First-principles data

[DFT (r2SCAN)] Hf3O (space group R-3c): B0 = 158 GPa
[DFT (r2SCAN)] La8PdIn2 (space group Immm): In 5s electron count per atom (filled states) = 1.1, centre of gravity of the occupied In 5s states with respect to the Fermi energy = -5.34 eV, In 5p electron count per atom (filled states) = 2.1, centre of gravity of the occupied In 5p states with respect to the Fermi energy = -1.41 eV